[r2SCAN] MnPdO3 [Pmma]: total magnetic moment per atom = 0.0 μ_B/atom